Computed values

We ran hybrid DFT (HSE06) on vanadium (V, which isn't a vacancy) on Al's site in YAG (Y3Al5O12) (Ia-3d) (on the 16a site with 6 O neighbours at a mean 1.92 Å) and found that its d_min(V–O), q = -1 is 2.10 Å and its magnitude of the V displacement from its lattice site for defect charge -1 is 0.00 Å.